First-principles data

Q: What does optB88-vdW//rev-vdW-DF2 give for NH2 adsorbed on Ir(211) precovered with 1.6 (EtCp) per nm² (1.82 nm² cell) (remark: the same calculation in rev-vdW-DF2 missed its lab check on clean surfaces)?
A: The formation energy (reference species: NH<sub>3</sub>(g), H<sub>2</sub>(g)) is -1.10 eV.